Crystal & Space group & Functional & Remark & Lowest optical phonon frequency at Γ (imaginary shown as negative) [cm⁻¹] \\
\hline
La8AsP3Sb4 & I4/mmm & MACE-MPA-0 (machine-learned potential) & - & 55.34 \\
NiCrYBaO$_5$ & #99 & PET-OMat-S (machine-learned potential) & - & 93.57 \\
PbFeSr$_2$O$_6$ & #87 & PBEsol & not the ground state & -46.65 \\
W2PtAl3 & R-3m & HSE06 & - & 97.23 \\